DFT results

Compound & Symmetry & Case & Functional & Remark & Result \\
\hline
Ni2AsBi & P-6m2 & (11-20) surface, 5.7 Å film & DFT-PBEsol & - & density of states within about 0.2 eV of the Fermi level 0.771 states/eV per atom \\
CoAg & P$\bar{6}$m2 & (11$\bar{2}$0)-oriented surface, 4.1 Å thick & RPBE & - & density of states within about 0.2 eV of the Fermi level 0.990 states/eV per atom; spin polarisation near the Fermi level -62.91 %; largest spin moment on one atom 1.964 μB \\
CuAl2-type AgIn$_2$ & - & (101)-oriented surface, 8.9 Å thick & DFT-PBE & doubtful & density of states within about 0.2 eV of the Fermi level 0.351 states/eV per atom \\
InAlNSb & P3m1 & - & PBE+D3 & - & density of states within about 0.2 eV of the Fermi level 0.232 states/eV per atom \\
HfTa$_2$C$_3$ & P$\bar{3}$m1 & (10$\bar{1}$0)-oriented surface, 8.3 Å thick & revPBE & - & density of states within about 0.2 eV of the Fermi level 0.342 states/eV per atom \\
ZrPtGe$_2$ & Pmn2$_1$ & - & r2SCAN+SOC & - & density of states within about 0.2 eV of the Fermi level 0.358 states/eV per atom \\
HfZrSe$_4$ & R$\bar{3}$m & (11$\bar{2}$0)-oriented surface, 4.9 Å thick & DFT-PBEsol & - & density of states within about 0.2 eV of the Fermi level 0.249 states/eV per atom \\
ZrTi$_2$ & P$\bar{6}$m2 & (11$\bar{2}$0)-oriented surface, 9.4 Å thick & DFT (r2SCAN) & - & density of states within about 0.2 eV of the Fermi level 1.508 states/eV per atom \\
FeCo2 & P-6m2 & (11-20) surface, 3.7 Å film & DFT (r2SCAN) & - & density of states within about 0.2 eV of the Fermi level 0.697 states/eV per atom; spin polarisation near the Fermi level -67.17 %; largest spin moment on one atom 3.082 μB \\
Zr$_3$RuW$_2$Si$_3$ & - & (010)-oriented slab, thickness ≈ 12 Å, indexed as {10-10} in the underlying hexagonal cell, Pt substituted for the outermost Si & PBEsol+SOC & - & density of states within about 0.2 eV of the Fermi level 0.711 states/eV per atom \\
TiPtSi$_2$ & Pmn2$_1$ & (010)-oriented surface, 16.4 Å thick & DFT-PBE & - & density of states within about 0.2 eV of the Fermi level 0.499 states/eV per atom \\
ScAg$_2$ & - & (001)-oriented slab, roughly 14 Å in thickness, outermost Ag sites occupied by Cu & DFT-PBE & - & density of states within about 0.2 eV of the Fermi level 0.780 states/eV per atom \\
Ta3Ge4Si2 & C2 & (001) surface, 20.0 Å film & optB86b-vdW & - & density of states within about 0.2 eV of the Fermi level 0.547 states/eV per atom \\
IrPd$_2$NiGe$_2$ & P$\bar{4}$m2 & (001)-oriented surface, 12.7 Å thick & r2SCAN+rVV10 & - & density of states within about 0.2 eV of the Fermi level 0.432 states/eV per atom \\
K$_3$PtO$_2$ & P4$_2$/mnm & (100)-oriented surface, 12.5 Å thick & rev-vdW-DF2 & - & density of states within about 0.2 eV of the Fermi level 1.462 states/eV per atom \\
CsCl-type RuSi & Pm-3m & - & PW91 & - & density of states within about 0.2 eV of the Fermi level 0.127 states/eV per atom \\